Computed values

compound	space group	system	theory	remark	formation energy [eV per atom]
Pb5Se5S	C2/m	-	MACE-MPA-0 (machine-learned potential)	-	-0.41
Ga2Sc2Se3Te3	P2/m	-	DFT-LDA	-	-0.91
magnesium cadmium zinc telluride (MgCd5ZnTe7)	R3m	-	r²SCAN	-	-0.62
NaGeSb	P6_3mc	-	GGA-PBEsol	-	-0.18
potassium lead bromide (K2PbBr6)	I4/m	-	PBEsol+D3	-	-1.48
Co3PtPd3Al intermetallic	C2/c	-	HSE	doubtful: it includes the strain energy of another functional's geometry	-0.43
MnCrIr2	P2/m	-	optB88-vdW	doubtful: it includes the strain energy of another functional's geometry	-0.23
Ag2MgCl2Br2	Cmmm	-	HSE	-	-1.10
TiMo5Ir2	P-4m2	-	GGA-PBEsol	-	-0.24
Ni7Pd2 intermetallic	P-62m	-	DFT-LDA	doubtful: it includes the strain energy of another functional's geometry	0.15
rhodium gallium phosphide (Rh5GaP)	P4/mmm	-	r²SCAN	-	-0.46
gallium aluminum nitride (GaAlN2)	P3m1	ordered P3m1 structure with 12% unlike-atom pairs	GGA-PBEsol	-	-1.07